DFT results

r2SCAN predicts that Ag$_2$H$_3$F$_6$ (C2/c, #15) has a volume of 15 A^3/atom.
r²SCAN+rVV10 gives KC2O4N5·2H2O (P1) a volume of 11 A^3/atom.
r²SCAN+rVV10 predicts that AcCI (C2/m, #12) has a volume of 31 A^3/atom.
r2SCAN gives KLaRhO3 (C2/m) a volume of 16 A^3/atom.
r2SCAN gives Pd3Cu (Imm2) a volume of 14 A^3/atom.
r²SCAN+rVV10 gives C11H11NO5 (P-1) a volume of 9 A^3/atom.
r²SCAN+rVV10 predicts that ErMo(CN)8·4H2O (P4/nmm) has a volume of 14 A^3/atom.
r2SCAN gives Ge$_7$Si$_9$ (Pm, #6) a volume of 21 A^3/atom.
r2SCAN gives Li4Sn3Se8 (R-3m) a volume of 24 A^3/atom.
r²SCAN+U predicts that PaMnGe$_2$O$_8$ (I$\bar{4}$m2, #119) has a volume of 12 A^3/atom.
r²SCAN+rVV10 predicts that AlCd$_2$AgSe$_4$ (I$\bar{4}$2m, #121) has a volume of 26 A^3/atom.
r2SCAN predicts that RbFr$_5$F$_6$ (C2/m, #12) has a volume of 28 A^3/atom.
r²SCAN+rVV10 predicts that BaCuScTe3 (Cmcm) has a volume of 29 A^3/atom.
r2SCAN predicts that β-HfB$_2$O$_5$ has a volume of 8 A^3/atom.
r²SCAN+rVV10 predicts that Rb5CmO4 (Pmmn) has a volume of 25 A^3/atom.
r2SCAN predicts that Cu$_3$Sc$_2$Y (P4/mmm, #123) has a volume of 18 A^3/atom.
r2SCAN gives Rh2HfAl (P4/mmm) a volume of 15 A^3/atom.
r2SCAN predicts that AgGe$_2$O$_6$As (C2/c, #15) has a volume of 13 A^3/atom.
r²SCAN+U+rVV10 gives Mn$_2$TlLiBr$_6$ (C2/c, #15) a volume of 32 A^3/atom.
r2SCAN predicts that Sn$_4$ZnAu$_3$La$_2$ (P$\bar{4}$m2, #115) has a volume of 24 A^3/atom.
r²SCAN+rVV10 gives N$_2$AsF$_5$ (P1, #1) a volume of 16 A^3/atom.
r2SCAN predicts that InAuSr$_4$ (C2/c, #15) has a volume of 40 A^3/atom.
r²SCAN+rVV10 predicts that Ce$_3$Cs$_2$S$_6$ (C2/m, #12) has a volume of 33 A^3/atom.
r2SCAN gives CuH$_4$P$_2$O$_6$ (P2$_1$/c, #14) a volume of 11 A^3/atom.
r²SCAN+rVV10 predicts that AuCuTl$_2$Cl$_6$ (I4/mmm, #139) has a volume of 25 A^3/atom.
r2SCAN predicts that HfYLiS$_4$ (Imma, #74) has a volume of 23 A^3/atom.
r²SCAN+rVV10 gives K4Tm3ScSe8 (R-3m) a volume of 27 A^3/atom.
r2SCAN gives NpTh$_2$N$_5$ (C2/c, #15) a volume of 15 A^3/atom.
r²SCAN+rVV10 gives GaAg$_2$Te$_3$ (Cc, #9) a volume of 30 A^3/atom.
r2SCAN predicts that Al$_8$Pd$_4$Y (I4/mmm, #139) has a volume of 16 A^3/atom.
r2SCAN gives bismuth titanate niobate (Bi$_3$TiNbO$_9$) (I4mm, #107) a volume of 13 A^3/atom.
r2SCAN gives HfCoZn11 (C2/m) a volume of 14 A^3/atom.